[BLYP] Zr₂WGe₆ [No. 21]: formation energy = -0.1 eV/atom
[r2SCAN+rVV10] Y₅NiSe₄ [No. 87], under biaxial strain of +2.4% in the (001) plane, other dimensions fixed: density of states within about 0.2 eV of the Fermi level = 0.715 states/eV per atom, energy relative to the unstrained cell = 14.67 meV/atom, mean in-plane stress, positive in tension = 3.771 GPa
[HSE06] Ba₂Sc₂O₅ [No. 55], under 2 GPa: onset of strong absorption (10 per μm) = 5.993 eV, reflectance at 589 nm = 10.46 %, refractive index at 589 nm = 1.956, extinction coefficient at 589 nm = 0.000, refractive index at 193 nm = 2.584, extinction coefficient at 193 nm = 0.280
[HSE06] InGa₄P₄Sb [No. 44], biaxial ε_∥ = -2%, (001) plane: calculated band gap = 0.7 eV